Calculated properties

r²SCAN+rVV10 predicts that rhombohedral Ce2SeBr2 (R-3m) has a net magnetic moment μ of 0.5 μB per atom.
r²SCAN predicts that tetragonal Ir4NiTi5 (P4/mmm) has a bulk elastic modulus of 229 GPa.
r²SCAN gives trigonal InRbSiO4 (P31c) an energy above hull (E_hull) of 51 meV atom⁻¹, an atomization energy per atom of 5.10 eV atom⁻¹ and a crystallographic density Dx of 4.03 g/cc.
r²SCAN predicts that monoclinic Sr5Ge2 (C2/c) has a bulk elastic modulus of 23 GPa.
r²SCAN+U predicts that triclinic FeB2O4 (P-1) has a Bader partial charge averaged over Fe sites of 1.51 e, a Bader partial charge averaged over B sites of 2.43 e and a Bader partial charge averaged over O sites of -1.59 e.
r²SCAN+rVV10 gives CaAgScTe3 (C2/m) a number of electrons in occupied 5p states per Te atom of 4.9 and a mean energy of the filled tellurium 5p states measured from the valence band edge of -2.78 eV.
r²SCAN gives hexagonal Rh3Co3W2 (P-6m2) a density of states at the Fermi level with spin-orbit coupling of 0.57 per eV per atom and a spin-orbit-corrected cohesive energy E_coh of 5.66 eV atom⁻¹.
r²SCAN+rVV10 predicts that monoclinic TiPrCsSe4 (P2_1/m) has an electron density-of-states effective mass of 3.6 mₑ, an effective density of states in the conduction band at room temperature of 1.7e+20 cm^-3, an energy separation to the next conduction band of 0.05 eV, an effective mass (holes) of 0.98 mₑ, a hole density-of-states effective mass of 2.2 mₑ and a hole effective density of states (Nv) at room temperature of 8.3e+19 cm^-3.
HSE06 predicts that orthorhombic AlPt2Ba5O11 (Pnma) has a calculated band gap of 0.8 eV.
r²SCAN+U gives orthorhombic PdCuF4 (Pnc2) a formation enthalpy of -1.6 eV atom⁻¹.
r²SCAN+rVV10 gives trigonal FeMnY2Cl2 (P3m1) a main component Vzz of the EFG tensor at Mn of 0.81 ×10²¹ V/m², a quadrupole asymmetry parameter for manganese of 0.00, a size of the Mn NMR quadrupolar coupling CQ of 6.44 MHz, a position of the highest-frequency peak in the manganese NQR spectrum of 1.93 MHz, a main component Vzz of the EFG tensor at Fe of -0.46 ×10²¹ V/m² and a quadrupole asymmetry parameter for iron of 0.00.
r²SCAN gives hexagonal NiSc6Se2 (P-62m) a width of the energy range where the principal components of Re ε differ in sign of 0.00 eV and a mean interband ε″ (800–2500 nm) of 30.